Zr$_2$TaC$_2$ [No. 15]; r2SCAN meta-GGA; mean on site force constant (Zr) 229 N/m; mean on site force constant (Ta) 305 N/m; mean on site force constant (C) 229 N/m
SrGeOS$_2$ [No. 19]; r2SCAN meta-GGA (remark: signs depend on the cell's orientation); piezoelectric stress coefficient (e14) -0.16 C/m²; piezoelectric stress coefficient (e25) -0.07 C/m²; piezoelectric stress coefficient (e36) -0.09 C/m²
Sn(SeO3)2 [P21/c]; r2SCAN meta-GGA; strongest Raman line 409 cm-1; strongest Raman line percent of area 26; strongest Raman line efficiency 190 ×10⁻⁹ per cm per sr; total Raman efficiency 750 ×10⁻⁹ per cm per sr; mean electronic permittivity 3.35
Mg$_2$CoF$_6$ [No. 146]; r²SCAN+U and HSE06; strongest infrared line 417 cm-1; strongest infrared line's intensity 836 km/mol; total infrared intensity 2249 km/mol; highest polar longitudinal frequency 595 cm-1
Sr$_2$Zn$_2$P$_3$ [No. 12]; r2SCAN meta-GGA; nearest neighbours (P–P) 2.26 Å; nearest neighbours (Zn–P) 2.43 Å; nearest neighbours (Sr–P) 3.01 Å
NaSr$_3$RuO$_6$ [No. 167], evaluated at temperature T = 300 K; r2SCAN meta-GGA; lattice thermal conductivity (a) 4.8 W/(m K); lattice thermal conductivity (b) 4.8 W/(m K); lattice thermal conductivity (c) 5.2 W/(m K)
schoenite (K$_2$Mg(SO$_4$)$_2$·6H$_2$O); r2SCAN meta-GGA; rms displacement along one axis at 0 K (K) 0.069 Å; rms displacement along one axis at 0 K (Mg) 0.058 Å; rms displacement along one axis at 0 K (H) 0.136 Å; rms displacement along one axis at 0 K (S) 0.050 Å; rms displacement along one axis at 0 K (O) 0.073 Å
matlockite-type CaHCl, evaluated at temperature T = 300 K; r2SCAN meta-GGA; lattice thermal conductivity 5.4 W/(m K); isotopically pure lattice thermal conductivity 5.6 W/(m K); lattice thermal conductivity in 100 nm grains 4.6 W/(m K); lattice thermal diffusivity 3.1 mm²/s; isochoric heat capacity 1.75 MJ/(m³ K); heat capacity weighted anharmonic linewidth percent of frequency 2.0
InAlS$_3$ [No. 36], holes; r²SCAN + SOC; Seebeck coefficient at 300 K (doping 1e+18 per cm³) 594 μV/K; Seebeck coefficient at 300 K (doping 1e+19 per cm³) 397 μV/K; Seebeck coefficient at 300 K (doping 1e+20 per cm³) 212 μV/K; Seebeck coefficient at 300 K (doping 1e+21 per cm³) 82 μV/K
SnF$_4$ [No. 139], electrons; r²SCAN + SOC; highest power factor over relaxation time (300 K) 3.2 ×10¹⁰ W/(m K² s); highest power factor over relaxation time (600 K) 8.8 ×10¹⁰ W/(m K² s); highest power factor over relaxation time (900 K) 16 ×10¹⁰ W/(m K² s)
InAl2N3 [Cc]; r2SCAN meta-GGA; largest Pockels coefficient 1.20 pm/V; largest n3r 13.7 pm/V; largest n3r over the permittivity along the field 1.46 pm/V
MoO$_2$Te [No. 2]; r²SCAN+U; vibrational free energy (50 K) 51 meV/atom; vibrational free energy (100 K) 49 meV/atom; vibrational free energy (200 K) 35 meV/atom; vibrational free energy (298 K) 14 meV/atom; vibrational free energy (600 K) -92 meV/atom; vibrational free energy (1000 K) -289 meV/atom